| Crystal | Case | Functional | Result |
|---|---|---|---|
| cubic gallium arsenide | gold-on-gallium substitution (Au_{Ga}) | r2SCAN meta-GGA | distance from the Au atom to its nearest neighbour, As (charge -1) 2.47 Å; displacement of the Au atom from the lattice site (charge -1) 0.06 Å; distance from the Au atom to its nearest neighbour, As (charge -2) 2.46 Å; displacement of the Au atom from the lattice site (charge -2) 0.09 Å |
| CuAu-I Ga₀.₅Al₀.₅As | gold-on-aluminum substitution (Au_{Al}), alloy with an ordered atomic arrangement | DD-RSH-CAM | distance from the Au atom to its nearest neighbour, As (charge -2) 2.50 Å; displacement of the Au atom from the lattice site (charge -2) 0.04 Å |